Relaxed structures from a DFT study of the reaction O-H* + Mn(iPr-amd)2 → O-Mn(iPr-amd)* + HiPr-amd (first ligand exchange; iPr-amd = N,N'-diisopropylacetamidinato) on hydroxylated α-Al2O3(0001), with 15.3 bridging OH per nm²

They can include metastable forms and reference structures, such as a clean host or a free molecule. Learned potentials proposed many of the starting structures, and made any amorphous part.

A slab (Al49H21O84), relaxed in r2SCAN+rVV10 with the first 35 atoms held:
154
Lattice="12.5758 0 0 -6.2879 10.891 0 0 0 30" pbc="T T F"
Al 0.001 0 6
Al 8.085 1.556 6
Al 3.594 3.112 6
Al -0.897 4.668 6
Al 7.187 6.224 6
Al 2.696 7.78 6
Al -1.796 9.335 6
O 11.002 0.59 6.137
O 1.299 1.069 6.137
O 3.871 1.453 6.137
O 6.511 2.146 6.137
O 9.383 2.625 6.137
O -0.621 3.009 6.137
O 2.019 3.702 6.137
O 4.892 4.181 6.137
O 7.464 4.565 6.137
O -2.472 5.258 6.137
O 0.401 5.737 6.137
O 2.972 6.121 6.137
O 5.612 6.814 6.137
O -4.091 7.293 6.137
O -1.519 7.677 6.137
O 1.121 8.369 6.137
O 3.994 8.848 6.137
O 6.565 9.233 6.137
O -3.37 9.925 6.137
O -0.498 10.404 6.137
O 2.074 10.788 6.137
Al 5.39 1.038 7.002
Al 0.899 2.594 7.002
Al 8.984 4.149 7.002
Al 4.492 5.705 7.002
Al 0.001 7.261 7.002
Al -4.49 8.817 7.002
Al 3.594 10.373 7.002
Al 2.695 0.519 7.281
Al 10.781 2.075 7.281
Al 6.288 3.632 7.281
Al 1.797 5.188 7.282
Al -2.693 6.741 7.281
Al 5.39 8.297 7.281
Al 0.899 9.853 7.281
O 4.274 0.066 8.283
O 6.786 0.559 8.281
O 9.596 0.931 8.28
O -0.214 1.619 8.28
O 2.299 2.113 8.282
O 5.102 2.486 8.282
O 7.869 3.177 8.279
O 10.386 3.669 8.277
O 0.616 4.042 8.279
O 3.376 4.735 8.278
O 5.892 5.228 8.274
O 8.704 5.6 8.278
O -1.113 6.29 8.28
O 1.399 6.786 8.277
O 4.209 7.159 8.277
O 6.973 7.843 8.281
O -3.092 8.338 8.277
O -0.284 8.715 8.279
O 2.478 9.403 8.283
O 4.991 9.893 8.277
O -4.775 10.268 8.28
Al 8.083 1.558 9.146
Al -1.796 9.333 9.147
Al 6.288 10.888 9.146
Al 3.591 3.119 9.154
Al -0.893 4.667 9.157
Al 7.191 6.218 9.153
Al 2.697 7.779 9.156
Al 5.384 1.044 9.61
Al 0.904 2.593 9.611
Al 8.99 4.151 9.61
Al 4.491 5.712 9.611
Al 0.001 7.258 9.613
Al -4.495 8.807 9.61
Al 3.585 10.372 9.612
O 8.35 0.129 10.471
O 11.183 0.472 10.468
O 1.107 0.961 10.475
O 3.866 1.667 10.482
O 6.69 2.042 10.471
O 9.208 2.518 10.459
O -0.611 3.213 10.47
O 2.21 3.585 10.474
O 4.711 4.074 10.451
O 7.471 4.793 10.454
O -2.272 5.128 10.467
O 0.22 5.627 10.459
O 2.973 6.359 10.453
O 5.804 6.703 10.461
O 8.309 7.183 10.468
O -1.522 7.898 10.461
O 1.301 8.268 10.465
O 3.803 8.749 10.471
O 6.56 9.448 10.46
O -3.193 9.807 10.466
O -0.698 10.306 10.475
Al 2.688 0.513 11.378
Al 10.788 2.066 11.389
Al 6.297 3.663 11.392
Al 1.816 5.211 11.393
Al -2.675 6.713 11.386
Al 5.387 8.28 11.389
Al 0.885 9.859 11.375
Al 8.077 1.599 11.706
Al 3.616 3.135 11.725
Al -0.872 4.661 11.736
Al 7.184 6.248 11.731
Al 2.669 7.82 11.738
Al -1.843 9.325 11.716
Al 6.252 10.871 11.713
O 6.88 0.514 12.619
O 9.594 1.097 12.572
O 2.419 2.047 12.629
O 5.138 2.778 12.633
O 7.683 3.115 12.604
O -2.005 3.534 12.616
H 8.421 3.745 12.639
O 0.669 4.323 12.629
O 3.198 4.669 12.587
O 6.031 5.143 12.573
H 3.957 5.273 12.633
O 8.723 5.745 12.559
O -1.303 6.194 12.611
O 1.531 6.699 12.582
H -0.53 6.782 12.643
O 4.209 7.328 12.562
O 6.771 7.767 12.628
O -2.945 8.194 12.615
H 7.523 8.382 12.645
O -0.287 8.912 12.56
O 2.246 9.358 12.625
O 5.128 9.757 12.604
H 2.999 9.974 12.65
O -4.766 10.44 12.558
O -2.261 10.848 12.642
H 4.861 0.44 12.652
O -0.44 1.478 12.653
H 0.387 1.97 12.688
H 5.581 1.964 12.889
H 1.111 3.499 12.853
H 7.265 0.215 13.448
H 6.249 4.782 13.435
H 1.778 6.322 13.43
H -2.544 7.904 13.438
H 5.495 9.481 13.446
H 9.752 1.385 13.471
H 2.802 1.79 13.474
H -1.618 3.283 13.458
H 8.895 5.967 13.473
H 4.395 7.514 13.481
H -0.087 9.066 13.482
H -4.582 10.622 13.478

A slab (Al49C8H37MnN2O84, net moment 5 μB), relaxed in r2SCAN+rVV10 with the first 35 atoms held:
181
Lattice="12.5758 0 0 -6.2879 10.891 0 0 0 30" pbc="T T F"
Al 0.001 0 6
Al 8.085 1.556 6
Al 3.594 3.112 6
Al -0.897 4.668 6
Al 7.187 6.224 6
Al 2.696 7.78 6
Al -1.796 9.335 6
O 11.002 0.59 6.137
O 1.299 1.069 6.137
O 3.871 1.453 6.137
O 6.511 2.146 6.137
O 9.383 2.625 6.137
O -0.621 3.009 6.137
O 2.019 3.702 6.137
O 4.892 4.181 6.137
O 7.464 4.565 6.137
O -2.472 5.258 6.137
O 0.401 5.737 6.137
O 2.972 6.121 6.137
O 5.612 6.814 6.137
O -4.091 7.293 6.137
O -1.519 7.677 6.137
O 1.121 8.369 6.137
O 3.994 8.848 6.137
O 6.565 9.233 6.137
O -3.37 9.925 6.137
O -0.498 10.404 6.137
O 2.074 10.789 6.137
Al 5.391 1.038 7.002
Al 0.899 2.594 7.002
Al 8.984 4.149 7.002
Al 4.492 5.705 7.002
Al 0.001 7.261 7.002
Al -4.491 8.817 7.002
Al 3.594 10.373 7.002
Al 2.695 0.517 7.281
Al 10.779 2.074 7.282
Al 6.29 3.63 7.28
Al 1.796 5.19 7.279
Al -2.693 6.744 7.28
Al 5.39 8.298 7.281
Al 0.9 9.854 7.281
O 4.271 0.07 8.285
O 6.786 0.56 8.279
O 9.599 0.934 8.28
O -0.216 1.619 8.284
O 2.295 2.115 8.286
O 5.104 2.489 8.283
O 7.87 3.175 8.282
O 10.386 3.667 8.281
O 0.613 4.039 8.28
O 3.378 4.729 8.275
O 5.893 5.223 8.278
O 8.703 5.597 8.28
O -1.119 6.291 8.274
O 1.399 6.784 8.273
O 4.213 7.157 8.272
O 6.973 7.842 8.282
O -3.094 8.34 8.278
O -0.29 8.716 8.273
O 2.482 9.404 8.275
O 4.993 9.893 8.277
O -4.777 10.269 8.282
Al 3.593 3.116 9.143
Al -0.9 4.672 9.148
Al 8.088 1.551 9.153
Al 7.195 6.218 9.153
Al 2.699 7.784 9.16
Al -1.798 9.334 9.154
Al 6.285 10.886 9.151
Al 5.385 1.04 9.613
Al 0.894 2.592 9.608
Al 8.987 4.144 9.615
Al 4.501 5.711 9.599
Al -0.003 7.273 9.608
Al -4.495 8.808 9.614
Al 3.586 10.364 9.616
O 0.199 5.616 10.432
O 2.987 6.345 10.425
O 1.305 8.279 10.434
O 8.357 0.125 10.461
O 11.183 0.468 10.474
O 1.102 0.963 10.479
O 3.854 1.686 10.474
O 6.691 2.037 10.469
O 9.202 2.517 10.474
O -0.609 3.212 10.49
O 2.194 3.609 10.484
O 4.706 4.08 10.468
O 7.469 4.783 10.466
O -2.281 5.13 10.472
O 5.807 6.691 10.465
O 8.31 7.181 10.471
O -1.523 7.904 10.459
O 3.801 8.739 10.469
O 6.556 9.441 10.465
O -3.192 9.812 10.469
O -0.696 10.306 10.469
Al 1.792 5.271 11.331
Al 2.682 0.513 11.372
Al 10.782 2.058 11.402
Al 6.297 3.628 11.389
Al -2.668 6.734 11.391
Al 5.37 8.266 11.393
Al 0.898 9.854 11.384
Al 8.062 1.573 11.726
Al 3.584 3.149 11.703
Al -0.893 4.663 11.725
Al 7.183 6.237 11.724
Al -1.822 9.366 11.734
Al 6.242 10.853 11.721
Al 2.629 7.778 11.76
O 1.522 6.648 12.529
O 4.208 7.291 12.548
O 4.036 0.015 12.622
O 6.926 0.453 12.601
O 9.601 1.096 12.571
O 2.379 2.069 12.618
O 5.099 2.656 12.574
O 7.662 3.095 12.631
O -2.004 3.537 12.627
O 3.199 4.664 12.646
O 6.052 5.106 12.613
H 3.945 5.295 12.647
O 8.729 5.76 12.573
O -1.272 6.201 12.604
H -0.479 6.774 12.594
O 6.766 7.748 12.632
O -2.93 8.217 12.621
H 7.518 8.363 12.646
O -0.278 8.901 12.553
O 2.26 9.325 12.63
O 5.121 9.734 12.61
H 3.023 9.926 12.648
O -4.768 10.443 12.556
H 4.799 0.618 12.654
O -0.457 1.451 12.678
H 1.073 3.399 12.663
H 8.411 3.715 12.655
O 0.672 4.281 12.659
H 0.388 1.901 12.773
H 7.288 0.154 13.437
H 6.445 4.819 13.441
H -2.529 7.94 13.449
H 9.767 1.337 13.482
H 2.749 1.779 13.458
H 5.261 2.924 13.478
H -1.628 3.282 13.473
H 8.89 6.016 13.482
H 4.342 7.483 13.477
H -0.043 9.007 13.473
H 5.473 9.453 13.457
H -4.558 10.566 13.48
Mn 1.746 5.575 14.145
H -0.967 7.509 14.994
H -1.459 5.095 15.087
H 4.988 6.192 15.073
H 4.129 8.548 15.291
N 3.079 6.142 15.735
N 0.892 5.893 16.029
C 4.46 6.514 15.981
H 5.749 8.265 15.971
C -0.896 7.562 16.085
C 4.686 8.03 16.079
C -1.388 5.114 16.179
H -0.198 8.362 16.342
H -1.05 4.135 16.524
C 2.044 6.33 16.547
H -1.879 7.817 16.491
H -2.382 5.305 16.589
C -0.402 6.202 16.594
H 4.981 4.681 17.003
H 4.349 8.443 17.031
C 5.126 5.755 17.133
H 6.2 5.958 17.154
H -0.359 6.232 17.692
C 2.092 6.955 17.917
H 1.41 7.805 17.976
H 4.717 6.033 18.105
H 3.085 7.295 18.185
H 1.763 6.229 18.665

A slab (Al49C8H37MnN2O84, net moment 5 μB), relaxed in r2SCAN+rVV10 with the first 35 atoms held:
181
Lattice="12.5758 0 0 -6.2879 10.891 0 0 0 30" pbc="T T F"
Al 0.001 0 6
Al 8.085 1.556 6
Al 3.594 3.112 6
Al -0.897 4.668 6
Al 7.187 6.224 6
Al 2.696 7.78 6
Al -1.796 9.335 6
O 11.002 0.59 6.137
O 1.299 1.069 6.137
O 3.871 1.453 6.137
O 6.511 2.146 6.137
O 9.383 2.625 6.137
O -0.621 3.009 6.137
O 2.019 3.702 6.137
O 4.892 4.181 6.137
O 7.464 4.565 6.137
O -2.472 5.258 6.137
O 0.401 5.737 6.137
O 2.972 6.121 6.137
O 5.612 6.814 6.137
O -4.091 7.293 6.137
O -1.519 7.677 6.137
O 1.121 8.369 6.137
O 3.994 8.848 6.137
O 6.565 9.233 6.137
O -3.37 9.925 6.137
O -0.498 10.404 6.137
O 2.074 10.789 6.137
Al 5.391 1.038 7.002
Al 0.899 2.594 7.002
Al 8.984 4.149 7.002
Al 4.492 5.705 7.002
Al 0.001 7.261 7.002
Al -4.491 8.817 7.002
Al 3.594 10.373 7.002
Al 2.695 0.517 7.281
Al 10.779 2.074 7.282
Al 6.291 3.63 7.28
Al 1.796 5.19 7.279
Al -2.694 6.744 7.28
Al 5.39 8.298 7.281
Al 0.9 9.854 7.281
O 4.271 0.07 8.285
O 6.786 0.561 8.279
O 9.6 0.934 8.28
O -0.216 1.62 8.284
O 2.295 2.115 8.286
O 5.104 2.489 8.283
O 7.87 3.175 8.282
O 10.386 3.667 8.282
O 0.613 4.039 8.28
O 3.378 4.729 8.275
O 5.894 5.223 8.278
O 8.703 5.597 8.28
O -1.119 6.291 8.274
O 1.399 6.784 8.273
O 4.213 7.157 8.272
O 6.973 7.842 8.282
O -3.094 8.34 8.278
O -0.29 8.716 8.273
O 2.482 9.404 8.274
O 4.993 9.893 8.277
O -4.777 10.269 8.282
Al 3.593 3.116 9.143
Al -0.9 4.672 9.148
Al 8.088 1.551 9.153
Al 7.195 6.218 9.153
Al 2.7 7.784 9.159
Al -1.798 9.334 9.154
Al 6.285 10.885 9.151
Al 5.385 1.04 9.613
Al 0.894 2.592 9.608
Al 8.987 4.143 9.616
Al 4.501 5.711 9.599
Al -0.003 7.273 9.608
Al -4.495 8.808 9.614
Al 3.586 10.364 9.615
O 0.198 5.616 10.432
O 2.987 6.345 10.424
O 1.304 8.278 10.434
O 8.357 0.125 10.461
O 11.183 0.468 10.473
O 1.102 0.963 10.479
O 3.854 1.686 10.474
O 6.691 2.037 10.47
O 9.202 2.517 10.475
O -0.609 3.212 10.49
O 2.194 3.609 10.484
O 4.706 4.08 10.468
O 7.469 4.783 10.466
O -2.281 5.13 10.473
O 5.807 6.691 10.465
O 8.31 7.181 10.472
O -1.523 7.904 10.459
O 3.801 8.739 10.468
O 6.556 9.441 10.465
O -3.192 9.812 10.469
O -0.696 10.306 10.469
Al 1.791 5.271 11.33
Al 2.682 0.512 11.372
Al 10.782 2.058 11.402
Al 6.297 3.628 11.389
Al -2.668 6.734 11.392
Al 5.369 8.266 11.393
Al 0.898 9.853 11.383
Al 8.062 1.572 11.727
Al 3.585 3.148 11.703
Al -0.892 4.663 11.726
Al 7.183 6.237 11.724
Al -1.822 9.366 11.733
Al 6.242 10.852 11.721
Al 2.628 7.777 11.76
O 1.523 6.646 12.529
O 4.207 7.292 12.546
O 4.036 0.015 12.622
O 6.928 0.452 12.602
O 9.602 1.096 12.57
O 2.379 2.068 12.618
O 5.099 2.655 12.573
O 7.662 3.095 12.631
O -2.004 3.537 12.627
O 3.201 4.663 12.647
O 6.051 5.106 12.612
H 3.948 5.293 12.648
O 8.729 5.76 12.574
O -1.272 6.201 12.604
H -0.478 6.773 12.595
O 6.766 7.748 12.633
O -2.929 8.217 12.622
H 7.517 8.364 12.646
O -0.278 8.901 12.553
O 2.26 9.325 12.63
O 5.121 9.734 12.609
H 3.025 9.924 12.645
O -4.769 10.443 12.556
H 4.799 0.618 12.654
O -0.457 1.451 12.678
H 1.072 3.398 12.661
H 8.411 3.715 12.655
O 0.674 4.281 12.66
H 0.388 1.901 12.774
H 7.294 0.15 13.437
H 6.444 4.818 13.44
H -2.525 7.94 13.449
H 9.773 1.326 13.483
H 2.75 1.779 13.458
H 5.261 2.924 13.477
H -1.631 3.284 13.474
H 8.887 6.019 13.482
H 4.336 7.488 13.475
H -0.046 9.016 13.473
H 5.472 9.452 13.457
H -4.559 10.565 13.48
Mn 1.764 5.569 14.143
H 5.02 6.269 15
H -0.916 7.51 14.96
H -1.413 5.097 15.125
H 4.117 8.612 15.283
N 3.127 6.175 15.704
C 4.506 6.57 15.923
H 5.765 8.341 15.896
N 0.946 5.919 16.034
C -0.843 7.591 16.049
C 4.711 8.088 16.039
C -1.332 5.145 16.216
H -0.147 8.399 16.286
C 2.101 6.383 16.522
H -1.825 7.853 16.452
H -0.989 4.177 16.583
H -2.324 5.344 16.628
C -0.345 6.246 16.594
H 5.078 4.73 16.904
C 5.213 5.804 17.045
H 6.285 6.021 17.039
H 4.406 8.477 17.012
H -0.299 6.309 17.691
H 1.663 8.043 17.811
C 2.162 7.072 17.86
H 4.83 6.061 18.034
H 3.179 7.231 18.197
H 1.637 6.48 18.612

A slab (Al49C8H37MnN2O84, net moment 5 μB), relaxed in r2SCAN+rVV10 with the first 35 atoms held:
181
Lattice="12.5758 0 0 -6.2879 10.891 0 0 0 30" pbc="T T F"
Al 0.001 0 6
Al 8.085 1.556 6
Al 3.594 3.112 6
Al -0.897 4.668 6
Al 7.187 6.224 6
Al 2.696 7.78 6
Al -1.796 9.335 6
O 11.002 0.59 6.137
O 1.299 1.069 6.137
O 3.871 1.453 6.137
O 6.511 2.146 6.137
O 9.383 2.625 6.137
O -0.621 3.009 6.137
O 2.019 3.702 6.137
O 4.892 4.181 6.137
O 7.464 4.565 6.137
O -2.472 5.258 6.137
O 0.401 5.737 6.137
O 2.972 6.121 6.137
O 5.612 6.814 6.137
O -4.091 7.293 6.137
O -1.519 7.677 6.137
O 1.121 8.369 6.137
O 3.994 8.848 6.137
O 6.565 9.233 6.137
O -3.37 9.925 6.137
O -0.498 10.404 6.137
O 2.074 10.789 6.137
Al 5.391 1.038 7.002
Al 0.899 2.594 7.002
Al 8.984 4.149 7.002
Al 4.492 5.705 7.002
Al 0.001 7.261 7.002
Al -4.491 8.817 7.002
Al 3.594 10.373 7.002
Al 2.695 0.517 7.281
Al 10.779 2.074 7.281
Al 6.29 3.63 7.28
Al 1.796 5.19 7.28
Al -2.694 6.743 7.279
Al 5.389 8.297 7.281
Al 0.9 9.854 7.282
O 4.271 0.069 8.285
O 6.786 0.56 8.279
O 9.599 0.933 8.279
O -0.216 1.619 8.283
O 2.295 2.115 8.284
O 5.103 2.489 8.282
O 7.87 3.175 8.281
O 10.385 3.668 8.28
O 0.613 4.04 8.279
O 3.378 4.731 8.276
O 5.893 5.224 8.277
O 8.703 5.598 8.278
O -1.118 6.291 8.275
O 1.4 6.784 8.275
O 4.212 7.157 8.275
O 6.973 7.842 8.281
O -3.094 8.34 8.277
O -0.288 8.716 8.274
O 2.482 9.403 8.278
O 4.993 9.893 8.278
O -4.776 10.269 8.282
Al 3.592 3.116 9.144
Al -0.898 4.672 9.146
Al 6.285 10.887 9.15
Al 8.087 1.551 9.153
Al 7.194 6.219 9.151
Al 2.699 7.784 9.165
Al -1.797 9.334 9.153
Al 5.385 1.041 9.613
Al 0.895 2.593 9.608
Al 8.987 4.143 9.613
Al 4.499 5.71 9.601
Al -0.001 7.272 9.609
Al -4.495 8.81 9.612
Al 3.586 10.364 9.616
O 0.203 5.62 10.437
O 2.986 6.348 10.436
O 1.304 8.273 10.446
O 8.358 0.124 10.463
O 11.182 0.469 10.473
O 1.101 0.964 10.478
O 3.854 1.685 10.473
O 6.693 2.036 10.468
O 9.201 2.517 10.472
O -0.613 3.212 10.482
O 2.196 3.606 10.479
O 4.708 4.078 10.465
O 7.47 4.784 10.464
O -2.282 5.133 10.468
O 5.806 6.692 10.463
O 8.309 7.183 10.469
O -1.522 7.905 10.459
O 3.801 8.739 10.473
O 6.557 9.443 10.463
O -3.192 9.812 10.469
O -0.694 10.306 10.47
Al 1.798 5.264 11.346
Al 2.681 0.515 11.373
Al 10.781 2.06 11.4
Al 6.298 3.628 11.387
Al -2.672 6.735 11.387
Al 5.372 8.268 11.389
Al 0.899 9.852 11.386
Al 8.063 1.572 11.726
Al 3.587 3.15 11.704
Al -0.897 4.665 11.716
Al 7.181 6.237 11.721
Al -1.823 9.368 11.731
Al 6.242 10.857 11.719
Al 2.632 7.775 11.773
O 4.036 0.015 12.623
O 6.928 0.451 12.604
O 9.601 1.099 12.574
O 2.375 2.07 12.615
O 5.105 2.651 12.566
O 7.663 3.095 12.631
O -2.011 3.542 12.614
O 0.668 4.274 12.632
O 3.189 4.659 12.636
O 6.052 5.105 12.606
H 3.923 5.302 12.645
O 8.725 5.764 12.574
O -1.277 6.201 12.602
O 1.535 6.646 12.566
H -0.498 6.792 12.595
O 4.215 7.293 12.556
O 6.768 7.751 12.628
O -2.926 8.216 12.624
H 7.521 8.364 12.642
O -0.281 8.896 12.557
O 2.26 9.326 12.634
O 5.123 9.737 12.609
O -4.769 10.443 12.556
H 4.795 0.623 12.655
O -0.458 1.455 12.677
H 1.079 3.397 12.66
H 8.412 3.714 12.656
H 3.022 9.929 12.651
H 0.385 1.908 12.77
H 7.301 0.157 13.438
H 6.437 4.823 13.44
H -2.501 7.925 13.436
H 9.768 1.349 13.483
H 2.731 1.793 13.465
H 5.29 2.893 13.473
H -1.656 3.302 13.473
H 8.867 6.05 13.476
H 4.375 7.491 13.479
H -0.059 9.043 13.475
H 5.491 9.458 13.45
H -4.556 10.57 13.478
Mn 1.566 5.567 14.175
H -1.698 5.127 14.928
H 3.861 2.91 15.042
H 4.728 5.313 14.967
H -1.124 2.694 15.371
N 0.154 5.024 15.707
H 9.827 3.218 15.87
C -1.268 4.805 15.884
N 2.346 4.882 15.994
C 3.865 2.959 16.135
C -1.678 3.337 16.065
C 4.712 5.316 16.061
H 5.686 4.982 16.426
H 4.548 6.343 16.392
H 3.093 2.283 16.506
H 4.834 2.606 16.499
C 1.136 4.6 16.49
C 3.589 4.408 16.553
H -1.627 6.744 16.772
H -2.986 5.618 16.938
C -1.896 5.703 16.955
H -1.485 2.967 17.073
H 0.963 2.785 17.623
H 3.576 4.451 17.653
C 0.956 3.865 17.793
H -1.56 5.442 17.961
H 0.013 4.119 18.268
H 1.767 4.093 18.484

A slab (Al49C8H37MnN2O84, net moment 5 μB), relaxed in r2SCAN+rVV10 with the first 35 atoms held:
181
Lattice="12.5758 0 0 -6.2879 10.891 0 0 0 30" pbc="T T F"
Al 0.001 0 6
Al 8.085 1.556 6
Al 3.594 3.112 6
Al -0.897 4.668 6
Al 7.187 6.224 6
Al 2.696 7.78 6
Al -1.796 9.335 6
O 11.002 0.59 6.137
O 1.299 1.069 6.137
O 3.871 1.453 6.137
O 6.511 2.146 6.137
O 9.383 2.625 6.137
O -0.621 3.009 6.137
O 2.019 3.702 6.137
O 4.892 4.181 6.137
O 7.464 4.565 6.137
O -2.472 5.258 6.137
O 0.401 5.737 6.137
O 2.972 6.121 6.137
O 5.612 6.814 6.137
O -4.091 7.293 6.137
O -1.519 7.677 6.137
O 1.121 8.369 6.137
O 3.994 8.848 6.137
O 6.565 9.233 6.137
O -3.37 9.925 6.137
O -0.498 10.404 6.137
O 2.074 10.788 6.137
Al 5.39 1.038 7.002
Al 0.899 2.594 7.002
Al 8.984 4.149 7.002
Al 4.492 5.705 7.002
Al 0.001 7.261 7.002
Al -4.49 8.817 7.002
Al 3.594 10.373 7.002
Al 2.696 0.521 7.28
Al 10.78 2.076 7.28
Al 6.287 3.631 7.281
Al 1.797 5.185 7.283
Al -2.693 6.742 7.28
Al 5.39 8.299 7.28
Al 0.898 9.854 7.28
O 4.275 0.064 8.279
O 6.789 0.559 8.276
O 9.597 0.933 8.278
O -0.218 1.621 8.279
O 2.297 2.113 8.274
O 5.105 2.49 8.28
O 7.866 3.179 8.282
O 10.38 3.672 8.278
O 0.612 4.044 8.275
O 3.378 4.736 8.285
O 5.89 5.23 8.282
O 8.698 5.601 8.279
O -1.114 6.288 8.282
O 1.4 6.78 8.279
O 4.21 7.158 8.283
O 6.967 7.844 8.284
O -3.092 8.338 8.278
O -0.282 8.711 8.276
O 2.481 9.401 8.281
O 4.992 9.895 8.279
O -4.775 10.267 8.277
Al 0.002 0.002 9.148
Al 8.084 1.554 9.146
Al 7.187 6.222 9.144
Al 2.696 7.777 9.145
Al -1.791 9.333 9.148
Al 3.589 3.109 9.163
Al -0.894 4.665 9.155
Al 5.38 1.04 9.61
Al 0.895 2.598 9.612
Al 8.982 4.15 9.609
Al 4.479 5.704 9.623
Al 0.001 7.251 9.615
Al -4.489 8.823 9.607
Al 3.591 10.375 9.61
O 8.358 0.12 10.462
O 11.185 0.476 10.469
O 1.111 0.965 10.463
O 3.869 1.679 10.463
O 6.694 2.03 10.462
O 9.194 2.518 10.462
O -0.631 3.23 10.46
O 2.201 3.586 10.455
O 4.709 4.081 10.469
O 7.458 4.794 10.468
O -2.294 5.149 10.467
O 0.214 5.624 10.472
O 2.973 6.355 10.478
O 5.782 6.701 10.498
O 8.299 7.191 10.459
O -1.518 7.902 10.462
O 1.303 8.264 10.457
O 3.813 8.748 10.474
O 6.568 9.46 10.459
O -3.184 9.814 10.465
O -0.685 10.302 10.463
Al 2.702 0.523 11.385
Al 10.779 2.074 11.384
Al 6.281 3.619 11.365
Al 1.812 5.161 11.435
Al -2.685 6.746 11.385
Al 5.404 8.317 11.375
Al 0.893 9.855 11.382
Al -0.014 0.035 11.719
Al 8.064 1.572 11.715
Al -0.93 4.69 11.726
Al 7.186 6.262 11.709
Al 2.657 7.791 11.701
Al -1.819 9.358 11.72
Al 3.547 3.16 11.751
O 6.936 0.451 12.61
H 4.823 0.602 12.645
O 9.601 1.089 12.564
O -0.429 1.548 12.625
O 2.439 1.974 12.605
H 0.313 2.177 12.646
O 5.113 2.677 12.56
O 7.672 3.106 12.607
O 10.504 3.555 12.599
H 8.448 3.695 12.614
O 0.582 4.191 12.574
O 3.11 4.626 12.631
O 8.711 5.779 12.57
O -1.326 6.215 12.627
O 1.513 6.682 12.585
H -0.56 6.815 12.644
O 6.768 7.773 12.618
O -2.943 8.227 12.607
O -0.278 8.889 12.57
O 2.274 9.324 12.612
O 5.165 9.784 12.627
H 3.008 9.963 12.62
O -4.768 10.427 12.564
O -2.215 10.876 12.628
O 6.102 5.118 12.67
O 4.194 7.401 12.665
H 7.518 8.391 12.65
H 7.321 0.169 13.443
H 2.823 1.708 13.443
H -1.69 3.288 13.439
H 6.633 4.769 13.398
H -2.545 7.942 13.433
H 4.221 7.982 13.435
H 5.627 9.498 13.421
H 9.781 1.332 13.472
H 5.285 2.851 13.487
H 0.833 4.365 13.48
H 8.867 6.067 13.47
H 1.781 6.456 13.478
H -0.131 9.16 13.476
H -4.594 10.698 13.466
Mn 4.314 5.547 13.824
H 6.661 2.632 14.748
H 1.771 8.133 14.68
H 8.069 4.602 15.035
H 3.868 9.382 15.082
N 5.389 4.971 15.662
N 3.916 6.672 15.657
C 1.744 7.796 15.718
H 5.254 2.332 15.811
C 6.285 2.692 15.773
H 1.26 6.817 15.77
C 7.803 4.653 16.095
C 3.839 9.095 16.138
C 6.381 4.121 16.303
C 4.814 5.963 16.34
C 3.155 7.734 16.296
H 1.131 8.506 16.282
H 6.902 2.02 16.375
H 7.892 5.691 16.421
H 4.864 9.069 16.514
H 8.536 4.053 16.643
H 3.294 9.878 16.674
H 6.191 4.071 17.383
H 3.048 7.527 17.369
C 5.146 6.242 17.788
H 6.206 6.089 17.983
H 4.896 7.26 18.072
H 4.592 5.565 18.445
